{"formula": "β-Si3N4(0001) with 6.0 NH2 and 6.0 NH per nm²", "case": "band of the Si-N stretch of NH2 bonded to Si (2 modes per cell) at the reacting site after the step N-H* + Si(nPr)(OMe)3 → N-Si(nPr)(OMe)2* + MeOH, 1.5 nm² cell", "xc": "rev-vdW-DF2", "remark": "such values missed their lab check in r2SCAN+rVV10; the product may have lower forms", "harmonic freq. (intensity-weighted avg.) [cm⁻¹]": 817}
{"formula": "bare (110) surface of GaSb", "case": "etch step *Ga + *SbH2 + HCl(g) → *Ga-Cl + SbH3(g) (HCl turning SbH2 into SbH3; once the site has reacted with 2 HCl), 1.58 nm² cell", "xc": "r2SCAN+rVV10", "remark": "the saddle covers only a later part of the step; so low a frequency is only rough", "lower-bound value of the transition structure's imaginary frequency [cm⁻¹]": 179}
{"formula": "amorphous indium gallium zinc oxide with an atomic ratio of In:Ga:Zn = 4:1:1", "case": "O atom (bonded to 1 In and 2 Ga; 2.86 Å from the defect) at an O vacancy (charge +2; the missing O was bonded to 2 In and 1 Ga; nearest metals In at 2.5 Å, Ga at 2.6 Å, In at 2.6 Å, In at 3.2 Å and In at 3.5 Å)", "xc": "LAK on r2SCAN geometries", "remark": "such values missed their lab check; a learned potential made the glass; the sign means little, as η is near 1", "¹⁷O NMR quadrupolar coupling parameter C_Q [MHz]": -2.80}
{"formula": "Si", "sg": "Fd-3m", "case": "Si-site W impurity at the Frank partial bounding an extrinsic stacking fault, Burgers vector 1/3⟨111⟩, line along ⟨110⟩, fault plane (111), core structure: 5/7 ring, with every atom fourfold, one defect per 15.4 Å of line", "xc": "dielectric-dependent r2SCAN hybrid on r2SCAN geometries", "remark": "the same calculation in r2SCAN missed its lab check", "defect–dislocation binding energy for q = 0, positive for attraction [eV]": 1.46}
{"formula": "SiH3SiH2 adsorbed on Rh(211) precovered with 5.6 Cl per nm²", "case": "1.07 nm² cell", "xc": "optB88-vdW//rev-vdW-DF2", "remark": "the same calculation in rev-vdW-DF2 missed its lab check on clean surfaces; a bond is so stretched that an adsorbate may be little more than its pieces; an adsorbed state may be short-lived", "formation energy referenced to gas-phase SiH4 and H2 [eV]": -1.60, "weakening of adsorption relative to the clean surface (positive if weaker) [eV]": 0.87}
{"formula": "cubic ZnS", "case": "Ag incorporated on the Zn sublattice, net spin 1 μB at charge 0 and 0 μB at charge -1", "xc": "DD-r2SCAN + one-dimensional multiphonon theory with HSE06 coupling", "remark": "from an extrapolated curve; other routes probably dominate; such values missed their lab check badly, and real capture can be far faster", "hole capture cross section by direct multiphonon emission at 300 K for the defect in charge state -1 [cm²]": 1.9e-17}
{"formula": "amorphous In-Ga-Zn oxide (In:Ga:Zn = 3:2:1)", "case": "O atom (bonded to 2 In, 1 Ga and 1 Zn; to 1 In, 1 Ga and 2 Zn without the defect; 3.52 Å from the defect) at interstitial H (charge -1; as a hydroxyl; nearest metals Ga at 2.4 Å, In at 2.8 Å, Zn at 2.9 Å, Zn at 3.0 Å and Ga at 3.6 Å)", "xc": "HSE06 on r2SCAN geometries", "remark": "such values missed their lab check; a learned potential made the glass; it may ionize in a larger cell; metals trap two of the electrons, and in HSE06 such forms are almost never as stable as charge +1; includes a lasting rearrangement of the glass", "¹⁷O NMR quadrupolar coupling parameter C_Q [MHz]": 1.15}
{"formula": "amorphous In-Ga-O with In:Ga = 1:2", "case": "Ga atom (bonded to 4 O; 3.63 Å from the defect) at an O vacancy (charge +2; the missing O was bonded to 2 Ga; nearest metals Ga at 2.2 Å, Ga at 2.7 Å, Ga at 2.9 Å, In at 3.4 Å and In at 3.5 Å)", "xc": "DFT-r2SCAN", "remark": "not checked against measurements; a learned potential made the glass; without the cell's charged background, about 0.2 eV higher per unit of positive charge; with the core hole its sign may differ", "Ga 1s binding energy shift without final-state effects, relative to the Ga average in the defect-free film [eV]": 0.44, "initial-state chemical shift of the Ga 1s XPS binding energy from the same atom's defect-free value [eV]": 0.09}
{"formula": "reaction NH* + O* → OH* + N* on Sc/Si-terminated ScSi(010) (axes c < a < b)", "xc": "harmonic transition-state theory on r2SCAN+rVV10//rev-vdW-DF2", "remark": "the same calculation in rev-vdW-DF2 missed its lab check on barriers; a lower minimum lies just before the saddle", "log10 of the forward rate constant in site⁻¹ s⁻¹ at 200 °C and unit coverages": 12.3, "log10 of the forward rate constant in site⁻¹ s⁻¹ at 300 °C and unit coverages": 12.6, "log10 of the forward rate constant in site⁻¹ s⁻¹ at 400 °C and unit coverages": 12.8}
{"formula": "a bilayer of H-MoSTe (Te-Mo-S from the bottom) on H-MoSTe (S-Mo-Te from the bottom) in AbA BcB stacking", "case": "sites lettered from the bottom, anions in capitals", "xc": "DFT (LDA)", "remark": "not checked against measurements", "d_int (distance between the layers' facing atomic planes) [Å]": 3.523, "ΔV (top vacuum − bottom vacuum) [mV]": -24.3, "interlayer shear mode of rigid layers [cm⁻¹]": 17.4, "interlayer breathing frequency ωLB in the rigid-layer model [cm⁻¹]": 27.1, "VB1–VB2 splitting at K [meV]": 46, "difference in mean electrostatic potential at the atomic sites (upper layer minus lower) [mV]": -17.7}
{"formula": "corundum (Al2O3)", "case": "complex formed by Ge incorporated on the Al sublattice and interstitial O, in its lowest form at each charge", "xc": "DFT-HSE06", "remark": "the pair may not be bound; not checked against measurements", "trap level Et − Ev (−/+) [eV]": 3.74, "dε(+1/-1)/dP, referenced to the VBM [meV/GPa]": 3, "pressure coefficient of the energy separation from the (+1/-1) level up to the CBM [meV/GPa]": 49}
{"formula": "hexagonal GaN", "case": "complex formed by Fe incorporated on the Ga sublattice and interstitial N, charge -1, spin 3/2, about Cs symmetry, nucleus: Ga with 5 N at 1.92 to 2.03 Å, 3.17 Å from the atom with the most spin", "xc": "PBEsol on HSE06 geometries", "⁶⁹Ga quadrupolar coupling constant CQ [MHz]": 28.3, "∫(ρ↑ − ρ↓) dV over the atom's Voronoi cell [electrons]": 0.004}